Calculated properties

[r²SCAN] (102) MgZn₃Se₄ surface [I4̄2m]: γ_surf = 0.4 J/m^2
[r²SCAN+rVV10] Sr₄Sb₂O [I4mm]: enthalpy of formation = -1.8 eV per atom
[r²SCAN] CaYMg6 [Amm2]: V/N = 26 Å3/atom
[r²SCAN] Pd₂Bi [I4/mmm]: enthalpy of formation = -0.2 eV per atom
[r²SCAN] Sc₁₁Ru₄ [Fm3̄m]: magnetic moment = 0.0 μ_B/atom
[an optimally tuned hybrid (PBE-based, with a spin-orbit correction)] tetragonal SrHfO₃: calculated energy difference ΔEg between the smallest direct and fundamental band gaps using the optimally tuned (OT) hybrid = 0.00 eV
[r²SCAN] Sc₂AlSe [Cmcm], neutral vacant Al site, in the aluminum-rich limit: defect formation energy = 2.0 eV
[HSE06] Rb₃BAs₂ [C2/c]: calculated band gap = 2.0 eV
[r²SCAN] AgTa₃O₈ [Ibam]: bulk modulus B = 219 GPa
[r²SCAN] (101̄0) Y₂CS surface [P6₃/mmc]: γ_surf = 1.1 J/m^2
[r²SCAN] LaCoAl₄ [Pmma]: elongation of the equilibrium crystal shape = 1.03, particle flatness (Wulff model) = 1.18, percentage area of the main crystallographic form in the equilibrium habit = 36 %, weighted surface energy of the Wulff shape = 1.405 J/m^2, nanoparticle formation energy (size 5 nm) = -0.302 eV per atom, sphericity of the Wulff shape = 0.95
[r²SCAN] AgIn₂AsSe₂ [I4̄m2]: bulk modulus B = 52 GPa
[r²SCAN+rVV10] Mg₂Cd₂TeSe₃ [C2]: enthalpy of formation = -1.0 eV per atom
[r²SCAN] Tl₃TaS₄ [I4̄3m]: G = 6 GPa, elastic modulus (E) = 17 GPa
[r²SCAN] (201̄) Ti₃Se₄ surface [C2/m]: energy of hydrogen adsorption with the regularized-restored SCAN (r²SCAN) functional = 0.48 eV
[the study of a defect (r²SCAN+rVV10, against HSE06's band edges)] TlDyS₂ [R3̄m], Ca incorporated on the Dy sublattice: dopant formation energy at mid-gap = -0.62 eV
[r²SCAN] LaPd₂Al₂ [P4/nmm]: calculated band gap = 0.0 eV
[r²SCAN] Li₅TaO₅ [C2/m]: electron polaron level depth (E_CBM − ε_pol) = 1.05 eV, EST (electron) = 0.42 eV, energy gain from electron self-localization on a metal or metalloid atom = 0.42 eV
[r²SCAN] Nb₃Ge₂ [P4/mbm]: V/N = 17 Å3/atom
[r²SCAN+rVV10] Mg₄TeSe₂S [P4̄m2]: calculated band gap = 2.5 eV
[r²SCAN] La₁₂CoNi₂₃Rh₃₆ [P6̄m2]: density = 9.76 g/cc, energy above the convex hull of competing phases = 13 meV per atom, cohesive energy Ec = 5.28 eV per atom, N(EF) = 0.93 per eV per atom
[r²SCAN+rVV10] In36TcTe18Se17 [P3m1]: bulk modulus B = 29 GPa
[r²SCAN] Zr₂Al₃ [Fdd2]: G = 76 GPa, elastic modulus (E) = 187 GPa
[r²SCANh] Ag40GaSb7S32 [Cm]: calculated band gap including spin-orbit coupling = 1.53 eV, density = 6.07 g/cc, energy above the convex hull of competing phases = 18 meV per atom